An arsenic-for-polonium substitution in CdBa2PoO6 (space group Fm-3m) (1/4 substitution) was studied in DFT (LDA) (remark: doubtful), where its net spin moment of the cell equals 0.000 μB and its largest spin moment on one atom equals 0.000 μB.
AlRhRuSi (space group F-43m) was studied in PET-MAD-S 1.6 (machine-learned potential), where its shear modulus (Hill average) equals 112.3 GPa, its Young's modulus (Hill average) equals 285.8 GPa, its elastic constant C11 equals 367.6 GPa, its elastic constant C12 equals 130.6 GPa, its elastic constant C44 equals 108.3 GPa and its Poisson's ratio (Hill average) equals 0.273.
the CdMgSSe(010) surface (space group Pm) (14.6 Å thick layer) was studied in DFT (LDA), where its electron affinity equals 4.36 eV.
AgCu3Ti4Zr4 (space group I4mm) was studied in DFT-PBEsol (remark: doubtful: the cell and its end members may not have kept one structure), where its energy of mixing from ZrTiAg and ZrTiCu in the P4/nmm structure equals 10.48 meV/atom.
Within r²SCAN+SOC, the (11-20) surface of LaIrAs2 (space group R-3m) (4.1 Å film) (remark: doubtful: it includes the strain energy of another functional's geometry) is found to have a surface energy of 1.04 J/m2.
Within DFT-HSE06, a niobium-for-molybdenum substitution (site 2 of 2) in MoTiC (space group R3m) (1/8 substitution) is found to have a density of states within about 0.4 eV of the Fermi level of 0.533 states/eV per atom.
A neutral fluorine monovacancy (site 5 of 6) in Bi2BaF12 (space group P-1) (supercell of 30 atoms) was studied in SCAN0 (remark: doubtful: a label or description may not fit the structure that was computed), where its calculated widest gap near the Fermi level equals 3.485 eV and its calculated gap between filled and empty levels equals 2.775 eV.
Within DFT (LDA), a 2D slab of SiBiTe3 (space group R-3) (1 monolayer) is found to have a hole mass (harmonic mean over directions) of 0.838 m_e.
Au substituting for Ge in beta-MoGe2 (space group I4/mmm) (1 in 18) was studied in optB88-vdW (remark: doubtful: it includes the strain energy of another functional's geometry), where its substitution energy equals 1.23 eV.
Within DFT-r2SCAN, a vanadium-for-tantalum substitution (site 2 of 2) in calciotantite (Ta4CaO11) (1/8 substitution) is found to have a substitution energy of 2.77 eV.
Within DFT-PBEsol, the CuNi2Ti(110) surface (space group P4/mmm) (8.6 Å thick layer) is found to have a work function of 4.65 eV.
A neutral scandium monovacancy (next to 6 N) in SnSc3CN (space group P-3m1) (supercell size: 36 atoms, reference: pure elements) was studied in PET-MAD-S 1.6 (machine-learned potential), where its formation energy equals 3.79 eV.
Within DFT-HSE06, the PdMnYSi2(100) surface (space group I-4m2) (4.0 Å thick layer) is found to have a density of states within about 0.2 eV of the Fermi level of 0.275 states/eV per atom and a largest spin moment on one atom of 4.266 μB.
Hf15B3C2N10 (space group C2/m) (close pair) was studied in DFT-HSE06 (remark: doubtful: it includes the strain energy of another functional's geometry), where its interaction energy of the pair (negative for attraction) equals 0.094 eV.
Within DFT-PBEsol, the Ge5Si(001) surface (space group P2_1) (11.8 Å thick hydrogen-passivated film) is found to have a calculated smallest direct gap of 0.928 eV.
Within DFT (LDA), Bi substituting for Ge (site 2 of 3) in CaGeO3 wollastonite (space group P-1) (1 in 6) is found to have a net spin moment of the cell of 1 μB and a largest spin moment on one atom of 0.395 μB.
Within PET-OMat-S (machine-learned potential), Ga4ZnMg3Sc8 (space group Pm-3m) is found to have a formation energy of -0.39 eV/atom.
the CsClF6(11-20) surface (space group R-3m) (11.4 Å thick layer) was studied in DFT-r2SCAN, where its surface energy equals 0.12 J/m2.
In4Pd8Ti6ZrHfSb4 (space group C2) was studied in DFT-PBEsol, where its hole mass (harmonic mean over directions) equals 0.881 m_e and its energy of mixing from ZrTi3Pd4In2Sb2 and HfTi3Pd4In2Sb2 in the C2 structure equals 0.005 meV/atom.
TaVCSe2 (space group P3m1) was studied in DFT (LDA) (remark: doubtful: it includes the strain energy of another functional's geometry), where its formation energy equals -0.76 eV/atom.
AgPdPt2Mg4 (space group R-3m) was studied in DFT-HSE06 (remark: doubtful: it includes the strain energy of another functional's geometry), where its formation energy equals -0.77 eV/atom.
Mo5Ti2 (space group R-3m) was studied in EAM (force field), where its bulk modulus equals 197 GPa.
Within DFT-r2SCAN, a neutral sulfur-on-selenium antisite defect in AgYSSe (space group Cmm2) (supercell size: 32 atoms, reference: pure elements) is found to have a formation energy of -0.25 eV.
The (010) surface of NiAsS (space group Pca21) (16.8 Å film) was studied in DFT-r2SCAN, where its work function equals 5.00 eV.
the InAuNi2(100) surface (space group I-4m2) (7.6 Å thick layer) was studied in DFT-PBEsol, where its surface energy equals 1.62 J/m2.
Within DFT-HSE06, Li4PtO4 (space group I4/m) (remark: doubtful: it relaxed to a cell whose proportions differ from the given one's by over 8%) is found to have a calculated band gap of 0.75 eV.
Within DFT-r2SCAN, a zirconium-for-cobalt substitution in D019 Co3Mo (space group P6_3/mmc) (1/18 substitution) (remark: doubtful) is found to have a density of states within about 0.4 eV of the Fermi level of 0.819 states/eV per atom, a spin polarisation near the Fermi level of -0.41 %, a net spin moment of the cell of 10.57 μB and a largest spin moment on one atom of 1.215 μB.
Within DFT-PBEsol, the AlSr6Sb2(10-10) surface (space group P-62m) (7.5 Å thick layer) is found to have a density of states within about 0.2 eV of the Fermi level of 0.559 states/eV per atom.
A zinc-for-indium substitution in chalcopyrite InAgTe2 (1/8 substitution) was studied in SCAN+rVV10, where its calculated widest gap near the Fermi level equals 0.375 eV and its calculated gap between filled and empty levels equals 0.000 eV. As measured, undoped InAgTe2 (chalcopyrite, I-42d) has a band gap of 0.96 eV.
Within DFT-PBEsol, the PdScP(10-10) surface (space group P-62m) (11.3 Å thick layer) is found to have a density of states within about 0.2 eV of the Fermi level of 0.644 states/eV per atom.
Within HISS, the Sr2ZnNBi(010) surface (space group P2_1/m) (6.3 Å thick layer) is found to have a calculated smallest direct gap of 1.344 eV.
Within vdW-DF-cx, a manganese-for-ruthenium substitution in Al3Co2Ru (space group P4/mmm) (1/4 substitution) is found to have a density of states within about 0.4 eV of the Fermi level of 0.525 states/eV per atom, a spin polarisation near the Fermi level of -13.92 %, a net spin moment of the cell of 2.825 μB and a largest spin moment on one atom of 2.717 μB.